Calculated properties

With PET-OMAD-S (machine-learned potential), we obtain for Nb7C2N5 (space group Immm) (+2% biaxial strain in the (010) plane) a volume per atom of 11.0 Å³ per atom. Calculations on monoclinic MoCoSe4 (space group P2/c, monoclinic) with r²SCAN yield a volume per atom of 18.6 Å³ per atom.